At the GFN1-xTB (tight binding) level, 3C-CSi (-2.4% [001] uniaxial strain) shows a ΔE vs. the undeformed cell of 4.944 meV atom⁻¹ and a uniaxial normal stress (compression negative) of -5.753 GPa. At the GFN1-xTB (tight binding) level, zinc-blende AlP (F-43m) (-0.8% biaxial strain in the (111) plane) shows a ΔE vs. the undeformed cell of 1.330 meV atom⁻¹ and a mean in-plane stress σ∥ (positive = tensile) of -1.268 GPa. At the PET-MAD-S 1.6 (machine-learned potential) level, GeSi2 (C2/m) (under biaxial strain of -3% in the (001) plane) shows a ΔE vs. the undeformed cell of 19.82 meV atom⁻¹ and a mean in-plane stress σ∥ (positive = tensile) of -5.209 GPa. According to MACE-MPA-0 (machine-learned potential), ordered Mg0.375Zn0.625O (Pm) (+2% axial strain along [001] at fixed cross-section) has a ΔE vs. the undeformed cell of 2.664 meV atom⁻¹ and a uniaxial normal stress (compression negative) of 3.408 GPa. At the PET-OMat-S (machine-learned potential) level, wurtzite AlN (P6_3mc) (+3.38% shear, axes [1-100] and [0001]) shows a ΔE vs. the undeformed cell of 4.374 meV atom⁻¹ and a shearing stress (τ) of 3.903 GPa. According to DFT-PBEsol, hexagonal La2O3 (+1.5% biaxial strain in (10-10), no Poisson relaxation) has a ΔE vs. the undeformed cell of 5.189 meV atom⁻¹ and a mean in-plane stress σ∥ (positive = tensile) of 3.660 GPa. According to PBE+D3(BJ), GeTeZr (P4/nmm) (-1.2% [001] uniaxial strain) has a ΔE vs. the undeformed cell of 1.524 meV atom⁻¹ and a uniaxial normal stress (compression negative) of -1.939 GPa. At the PET-OMat-S (machine-learned potential) level, AsGaInP (R3m) (+1% biaxial strain in (0001), no Poisson relaxation) shows a ΔE vs. the undeformed cell of 2.272 meV atom⁻¹ and a mean in-plane stress σ∥ (positive = tensile) of 1.412 GPa. At the MACE-MPA-0 (machine-learned potential) level, ordered Cd0.5Zn0.5O (P3m1) (under biaxial strain of +1% in the (0001) plane) shows a ΔE vs. the undeformed cell of 1.283 meV atom⁻¹ and a mean in-plane stress σ∥ (positive = tensile) of 1.396 GPa. According to GFN1-xTB (tight binding), CNTi2 (Pmmn) (+1.6% [100] uniaxial strain) has a ΔE vs. the undeformed cell of 2.443 meV atom⁻¹ and a uniaxial normal stress (compression negative) of 4.931 GPa. According to CHGNet 0.3.0 (machine-learned potential), MnCoB2 (Pmn21) (-1.2% uniaxial strain along [001]) has a ΔE vs. the undeformed cell of 0.390 meV atom⁻¹ and a uniaxial normal stress (compression negative) of -1.385 GPa. According to DFT (LDA), K5CuSb2 (R-3m) (-1.2% biaxial strain in the (0001) plane) has a ΔE vs. the undeformed cell of 1.559 meV atom⁻¹ and a mean in-plane stress σ∥ (positive = tensile) of -0.667 GPa. At the PET-MAD-S 1.6+D3(BJ) (machine-learned potential) level, a two-dimensional structure of ordered Sn0.5Ge0.5S2 (+1% in-plane uniaxial strain perpendicular to the shortest lattice vector) shows a ΔE vs. the undeformed cell of 0.815 meV atom⁻¹ and a uniaxial stress (tension positive) of 0.716 N/m. According to SevenNet-l3i5+D3(BJ) (machine-learned potential), Sc3InAlN5 (Cm) (+3.6% biaxial strain in the (100) plane, other dimensions held) has a ΔE vs. the undeformed cell of 40.51 meV atom⁻¹ and a mean in-plane stress σ∥ (positive = tensile) of 15.14 GPa. At the DFT-PBEsol level, NbO6Pb2Ti (P4/mmm) (+4.5% shear, axes [100] and [001]) (remark: doubtful: the k-mesh, or the interpolation on it, may be too coarse) shows a ΔE vs. the undeformed cell of 4.396 meV atom⁻¹ and a shearing stress (τ) of 2.740 GPa. At the DFT-r2SCAN level, C2Hf3N (C2/m) (under biaxial strain of +2.25% in the (010) plane) (remark: doubtful) shows a ΔE vs. the undeformed cell of 22.06 meV atom⁻¹.